Computed values

Crystal & Symmetry & System & Functional & Result \\
\hline
Y3AgZn2 & P4/mmm & (110) surface, 7.5 Å film & r2SCAN & specific surface energy 1.16 J/m2 \\
Zr$_{8}$ZnCd$_{3}$O$_{2}$ & P1, No. 1 & - & vdW-DF-cx & average DOS within approximately ±0.4 eV of the Fermi level 0.824 states/eV per atom \\
Ti$_{2}$Co (100) surface & I4/mcm, No. 140 & film thickness 8.7 Å & r2SCAN & E$_{vac}$ − E$_{F}$ 2.75 eV \\
ZrNb3CN3 & P3m1 & (11-20) surface, 7.6 Å film & PBEsol & E$_{vac}$ − E$_{F}$ 3.96 eV \\